DFT results

r2SCAN+rVV10 run on bare Cu(111), HfCl4 adsorbed on a full inhibitor layer of phenol (bound by phenol → C6H5O* + ½ H2; 4.7 per nm²), less one molecule per cell,, 1.48 nm² cell (remark: the inhibitors move aside, over an unknown barrier) finished: shortest adsorbate–surface Cl–Cu distance (Cl of the adsorbate, Cu of the surface) = 2.52 Å, shortest adsorbate–surface Hf–Cu distance (Hf of the adsorbate, Cu of the surface) = 2.72 Å, Hf height of the precursor above the pristine layer's top heavy atom = -3.0 Å, net QTAIM (Bader) charge of the adsorbed species = -0.14 e